Calculated properties

crystal & space group & method & remark & enthalpy of formation [eV per atom] \\
\hline
MoAg & Pmma & HSE06 & doubtful: it includes the strain energy of another functional's geometry & 0.63 \\
PtCu15 & P-6m2 & LDA & doubtful: it includes the strain energy of another functional's geometry & 0.00 \\
hexagonal Fe$_{2}$AsTe & P6$_{3}$/mmc & MS0 & - & 0.11 \\
cubic TaPt$_{2}$ & Fd-3m & BLYP & doubtful: it includes the strain energy of another functional's geometry & -0.15 \\
hexagonal Mg$_{2}$In$_{2}$O$_{5}$ & P6$_{3}$/mmc & r2SCAN & - & -2.26 \\
tetragonal Al$_{4}$RuCo$_{4}$Ni & P4/mmm & PBEsol & - & -0.44 \\
orthorhombic Sr$_{2}$Bi$_{2}$O$_{7}$ & Imma & MS0 & doubtful: it includes the strain energy of another functional's geometry & -1.83 \\
Ba6Pd5O15 & R32 & r2SCAN & - & -1.78 \\
tetragonal TiCo$_{2}$P$_{2}$ & I4/mmm & HSE06 & doubtful: it includes the strain energy of another functional's geometry & -0.69 \\
monoclinic Sc$_{3}$PSe$_{2}$ & C2/c & PBEsol & - & -1.70 \\
BeMg7S6Se2 & P3m1 & HSE06 & - & -1.41 \\
tetragonal CSi$_{3}$ & P-4m2 & MACE-MPA-0 (machine-learned potential) & doubtful: it relaxed to a cell whose proportions differ from the given one's by over 8% & 0.16 \\
tetragonal Ca$_{2}$Cu$_{3}$AlPb$_{4}$ & P-4m2 & LDA & doubtful: it includes the strain energy of another functional's geometry & -0.12 \\
rhombohedral Ag$_{3}$SO$_{3}$F$_{3}$ & R3 & SevenNet-0 (machine-learned potential) & - & -0.94 \\
monoclinic CuTa$_{2}$W$_{5}$ & Pm & MACE-MPA-0 (machine-learned potential) & - & 0.11 \\
monoclinic Cd$_{4}$ZnSeTe$_{4}$ & Cm & r2SCAN & - & -0.60 \\